monoclinic HgTl2SnI4 (space group C2/m) | r2SCAN+SOC | electron effective mass m*: 0.31 m₀
SrCO3 (space group R3m) | SCAN | electron effective mass m*: 0.86 m₀
monoclinic CdZn4S2Te3 (space group Cm) | WC | electron effective mass m*: 0.09 m₀
Al5NP4 (space group R3m) | DFT-HSE06 | electron effective mass m*: 0.26 m₀